DFT results

| Crystal | Space group | Case | Functional | Work function Φ [eV] |
|---|---|---|---|---|
| AgW6 | R-3 | (10-10) face, d_slab = 10.3 Å | DFT-PBEsol | 4.8 |
| Nb4Ti | C2/m | (110) face, d_slab = 13.0 Å | r²SCAN+D3(BJ)-ATM | 4.0 |
| In2AuPt2La3Mg | Amm2 | (010) face, d_slab = 13.2 Å | hybrid DFT (HSE06) | 2.7 |
| Sn2AsTe | R3m | (11-20) face, d_slab = 6.1 Å | DFT (r2SCAN) | 4.7 |
| Al4NiRh2Ir | R-3m | (10-10) face, d_slab = 6.0 Å | DFT (r2SCAN) | 4.5 |
| In2Ir | - | thin (110)-oriented layer, ~9 Å thick, outermost In replaced by Sn | DFT-PBEsol | 4.5 |
| ZrHf2Sc8 | P-1 | (110) face, d_slab = 8.6 Å | DFT (r2SCAN) | 3.1 |
| Ti4AuIn3 | P4/mmm | (110) surface, 6.2 Å film | hybrid DFT (HSE06) | 4.2 |
| AlPtY2 | P4/mmm | (110) face, d_slab = 12.5 Å | DFT (r2SCAN) | 3.6 |
| NiMnCaP2 | I-4m2 | (100) face, d_slab = 5.7 Å | DFT (LDA) | 4.2 |
| Au3Sb2 | Ibam | (010) face, d_slab = 11.3 Å | DFT (LDA) | 4.8 |
| CaRh2GaSi | I4mm | (100) surface, 6.2 Å film | DFT-PBEsol | 4.1 |
| GaRhLa | P-62m | (10-10) face, d_slab = 6.1 Å | r²SCAN+SOC | 2.6 |
| CuAuBa2 | Amm2 | (010) face, d_slab = 11.3 Å | DFT-PBEsol | 2.8 |
| TiIrAl2 | I-4m2 | (100) surface, 9.7 Å film | r²SCAN+SOC | 4.4 |
| Ni2VGe | P2_1/m | (010) face, d_slab = 5.7 Å | hybrid DFT (HSE06) | 4.6 |
| Au4PtY5 | P4/mmm | (110) face, d_slab = 7.5 Å | DFT-PBEsol | 3.3 |
| IrCo3Ni2 | P3m1 | (11-20) surface, 3.8 Å film | PBEsol+SOC | 4.7 |
| SnPt2Y | P6_3/mmc | (10-10) face, d_slab = 7.8 Å | hybrid DFT (HSE06) | 3.8 |
| NpS2 | P4/nmm | (001) face, d_slab = 22.4 Å | PBEsol+SOC | 4.4 |
| Po | Pm-3m | (111) surface, 11.4 Å film | r²SCAN+SOC | 4.7 |
| Sn2Sc6O | P-3m1 | (0001) face, d_slab = 20.4 Å | DFT (r2SCAN) | 3.8 |
| In2CoNiSb2 | R3m | (11-20) surface, 8.7 Å film | rev-vdW-DF2 | 4.6 |
| Pt8Al | I4/mmm | (100) surface, 4.1 Å film | DFT (r2SCAN) | 5.2 |